Computed values

| Crystal | Symmetry | Functional | Magnetic moment [μB per atom] |
|---|---|---|---|
| Mg4BeSi10O25 | Cmme | DFT-LDA | 0.0 |
| Ga2GeSi2As2Se2 | P21 | r2SCANh | 0.0 |
| iridium ditelluride | P-3m1 | r2SCAN+D4 | 0.0 |
| K2NaSbSe2S2 | Fmm2 | r2SCAN+rVV10 | 0.0 |